Computed values

r2SCAN+rVV10 on r2SCAN geometries run on Ru in P63/mmc, cleavage fracture on a (0001) plane decorated with Co_Ru substitutional defects, Co coverage 3.95 atoms nm⁻² or 1 per 4 primitive 1×1 cells, no net cell charge, cleavage through a 2.13 Å interlayer gap (remark: the same calculation in r2SCAN missed its lab check) finished: change in relaxed work of separation per Co atom (bulk-to-surface segregation energy, negative if embrittling) = -0.46 eV, change in relaxed work of separation ΔW_sep/W_sep,0 relative to the pure crystal = -4.4 %
HSE06 on r2SCAN+rVV10 geometries run on heterobilayer of ZrSSe over HfSe2, stacked AbC AcB, with atomic planes Se, Zr, S from the bottom up in the upper layer, site order bottom to top, uppercase = anion, coherently strained layers (remark: not checked against measurements) finished: VBM at Γ relative to the vacuum level above = -5.980 eV, VBM weight on layer 1 from the bottom = 99 %, VBM weight on layer 2 from the bottom = 1 %, energy of the conduction band bottom at M with the top-side vacuum level set to zero = -4.947 eV, proportion of the conduction-band-edge state localised in layer 1 from the bottom = 2 %, proportion of the conduction-band-edge state localised in layer 2 from the bottom = 98 %
r2SCAN-D4/SMD//B3LYP-D4 run on the aqueous cleavage of the Si-Si bond of SiH3-SiH3 (a cluster model of silicon) by HF, 1 further explicit water, etchant at 1 mol/L, direct path with no adduct (remark: this method missed its lab check) finished: Gibbs free energy of the reactant complex relative to the separated reactants at 25 °C = 26.3 kJ/mol, relative Gibbs energy of the post-reaction complex (25 °C, separated reactants as zero) = -57.1 kJ/mol
PBEsol ΔSCF on HSE06 geometries run on amorphous Hf0.5Zr0.5O2 on amorphous SiO2, Si atom (bonded to 3 O at 1.60 to 1.65 Å and 1 Si at 2.58 Å; 1.4 Å from the defect's centre; 3.4 Å into the amorphous SiO2 from the interface) at an O vacancy (charge 0; 3.1 Å into the amorphous SiO2 from the interface) in a stack (remark: atoms' shifts narrowly missed their lab check; one small model of the interface; the frozen core made Si's shifts 12% too large in test molecules) finished: Si 2p BE shift vs. the same atom without the defect = -0.56 eV, initial-state part of the defect-induced Si 2p BE shift (same atom, with vs. without the defect) = 0.04 eV, final-state contribution to the Si 2p core-level shift relative to the same atom without the defect = -0.60 eV
DFT (PBEsol) run on zinc blende ZnS in F-43m, magnesium interstitial migration, path: the lowest for long-range travel, charge +2 (remark: a rival form or path lies close; not checked against measurements) finished: ΔVm (> 0 if the migration barrier rises under compression) = 1.9 Å3, rate of change of the diffusion barrier with equibiaxial tensile strain in the (001) plane = -7 meV/%, minimum strain derivative of the migration barrier over orientations, uniaxial stress along [110] (tensile strain positive) = -20 meV/%, upper limit over orientations of the slope of hopping barrier versus tensile strain, uniaxial loading along [110] = 13 meV/%
B3LYP-D4/C-PCM run on second intermediate in the aqueous cleavage of the Si-Si bond of SiF3-SiH2CH3 (a cluster model of carbon-doped silicon) by F⁻, 3 further explicit waters, etchant at 1 mol/L, associative path; at this point: adduct finished: distance between the central Si and the leaving Si = 2.373 angstrom, internuclear separation R(Si–O) of the new bond = 2.049 angstrom, angle subtended at the central atom by the added group and the leaving group = 90 deg
PBEsol on rescaled r2SCAN geometries run on additional O atom in a-Ta50N32O18, mean over supercells, 50 % occupancy of the lowest-energy site vs. ideal triplet O2 gas (remark: not checked against measurements; the glass itself settled at a site, which makes this unsure; a most stable site has a host atom moved to another place, and a lower one may have been missed; a learned potential made the glass) finished: log₁₀(p/bar) of the gas at 25 °C = -133.7, log₁₀(p/bar) of the gas at 100 °C = -104.9, log₁₀(p/bar) of the gas at 400 °C = -53.9
DFT (r2SCAN) run on cubic In2O3 (space group Ia-3) in which Si replaces 1.56% of the In atoms (4.8×10²⁰ cm⁻³), neutral impurity under periodic boundary conditions, site surrounded by 6 O, site-symmetry group -3, cell held at the undoped r2SCAN lattice, without spin-orbit coupling (remark: not checked against measurements; another form is close in energy, and other methods may prefer it) finished: Fermi level relative to the conduction band minimum = 0.845 eV
r2SCAN+rVV10 run on one H2 molecule on free-standing monolayer 1H-MoS2 with a hole of one ring (three Mo and three S columns), in its physisorption well (remark: the molecule can also react with the sheet) finished: perpendicular distance d of the centre of mass from the sheet's central plane = 3.15 angstrom, in-plane separation between the molecular center of mass (COM) and the center of the defect = 0.02 angstrom, θ_tilt of the molecular axis from the sheet normal = 14 deg, QTAIM charge of the molecule = -0.01 e, shortest interatomic distance between the molecule's hydrogen and the sheet's sulfur = 3.60 angstrom, H-H internuclear distance in the molecule = 0.743 angstrom
hybrid DFT (HSE06) run on 4H-SiC, silicon-on-carbon antisite adjacent to an oxygen interstitial defect, polytype 4H, quasicubic (k) site of the C sublattice, defect charge +1, total spin 1/2, local symmetry ≈ C1 (remark: this charge is never the stable one) finished: summed spin population Σρ(C) = 0.27 electrons, summed spin population Σρ(O) = 0.08 electrons, summed spin population Σρ(Si) = 0.65 electrons
DD-PBE0 on HSE06 geometries run on monoclinic HfO2 in P21/c, aluminum substituting for hafnium adjacent to silicon substituting for hafnium, charge 0, spin 1/2, about C1 symmetry, nucleus: Hf with 7 O at 2.05 to 2.20 Å, 2.2 Å from the atom with the most spin (remark: a lower, rearranged state exists) finished: Voronoi spin population of the atom = -0.011 electrons
transition-state theory with Eckart tunneling on ωB97M-V//ωB97X-D3(BJ) run on gas-phase protolysis Sc(Me-amd)3 + H2O2 → Sc(Me-amd)2(OOH) + HMe-amd, HMe-amd: N,N'-dimethylacetamidine, Me-amd: N,N'-dimethylacetamidinate (remark: this method missed its lab check on rates; overstated, as the saddle lies below the reactants) finished: log₁₀[k∞(100 °C)/(cm³ molec⁻¹ s⁻¹)] = -9.5, log₁₀[k∞(200 °C)/(cm³ molec⁻¹ s⁻¹)] = -10.2, log₁₀[k∞(300 °C)/(cm³ molec⁻¹ s⁻¹)] = -11.1, log₁₀[k∞(400 °C)/(cm³ molec⁻¹ s⁻¹)] = -11.7
transition-state theory on HSE06-D3(BJ)//r2SCAN+rVV10 run on Si(100)-2×1 fully terminated by H–Si–Si–H dimers, reaction Si-H* + W(NtBu)2(NMe2)2 → Si-NMe2* + WH(NtBu)2(NMe2) (ligand's swap with surface hydrogen), simulation cell of area 1.18 nm² (remark: not checked against measurements) finished: log10(k/s⁻¹) from the adsorbed state at 100 °C = -0.6, log10(k/s⁻¹) from the adsorbed state at 200 °C = 2.0, log10(k/s⁻¹) from the adsorbed state at 300 °C = 3.8, log10(k/s⁻¹) from the adsorbed state at 400 °C = 5.0
HSE06 ΔSCF on r2SCAN geometries run on alpha-quartz GeO2 in P3121, N on O's site next to interstitial H, charge 0, atom: N with 1 H at 1.02 Å and 2 Ge at 1.81 Å, part of the defect (remark: such values missed their lab check) finished: N 1s binding energy minus that of nitrogen substituting for oxygen in charge state -1 = 2.73 eV
DFT (r2SCAN) run on amorphous In-Ga-Zn oxide (In:Ga:Zn = 3:2:1), Ga atom (bonded to 4 O; 3.21 Å from the defect) at an O vacancy holding one H (charge +1; as H on metal; the missing O was bonded to 1 In, 1 Ga and 1 Zn; nearest metals Ga at 1.8 Å, Zn at 1.9 Å, In at 2.3 Å, Ga at 3.2 Å and Ga at 3.5 Å) (remark: such values missed their lab check; a learned potential made the glass; the sign means little, as η is near 1) finished: C_Q (e²qQ/h) of ⁷¹Ga = 18.4 MHz, EFG asymmetry parameter η = 0.93
hybrid DFT (HSE06) run on magnesium oxide MgO, gallium substituting for magnesium adjacent to gallium substituting for magnesium, charge +1, spin 1/2, about C2v symmetry, nucleus: O with 1 Ga at 2.03 Å and 5 Mg at 2.12 to 2.20 Å, 3.67 Å from the atom with the most spin, mean of 2 alike (remark: this charge is never the stable one) finished: net p-electron spin within the atom's projector augmented-wave sphere = 0.001 electrons